Simulation summary

monoclinic Cs3 Ho2 Pr1 S6 (space group C2/m)
functional: r2SCAN+rVV10
energy separation between the two highest valence bands: 0.00 eV

U2N3 (space group Ia-3)
functional: r²SCAN
U-6d N(E$_F$) per eV per U atom: 0.070
U-5f N(E$_F$) per eV per U atom: 1.74
N-2p N(E$_F$) per eV per N atom: 0.022